Calculated properties

potassium lead oxide (K2Pb2O3) (space group I213) by HSE06 with spin-orbit coupling => Rashba coefficient of the valence edge in HSE06 0.10 eV Å, overall share of the conduction edge's spins on one axis in HSE06 33 %, excess of the least direct gap over the band gap with spin-orbit coupling in HSE06 0.01 eV, overall share of the valence edge's spins on one axis in HSE06 33 %, valley splitting of the valence edge in HSE06 0.000 meV
potassium lead bismuth oxide (K3Pb3BiO6) (space group R3) by HSE06 with spin-orbit coupling => Rashba coefficient of the valence edge in HSE06 0.17 eV Å, overall share of the conduction edge's spins on one axis in HSE06 44 %, excess of the least direct gap over the band gap with spin-orbit coupling in HSE06 0.01 eV, overall share of the valence edge's spins on one axis in HSE06 63 %, valley splitting of the valence edge in HSE06 0.000 meV